We ran HSE06 on r2SCAN geometries on an O atom (bonded to 1 In, 1 Ga and 1 Zn; 3.87 Å from the defect) at interstitial H (charge -1; as a hydroxyl; nearest metals In at 2.5 Å, Zn at 2.6 Å, In at 2.8 Å, Zn at 2.8 Å and Zn at 2.8 Å) in low-density a-InGaZnO4 (ρ = 4.75 g/cm³) (remark: such values missed their lab check; a learned potential made the glass; metals trap two of the electrons, and in HSE06 such forms are almost never as stable as charge +1; includes a lasting rearrangement of the glass) and found that its ¹⁷O quadrupole coupling C_Q (eQV_zz/h) is 4.94 MHz.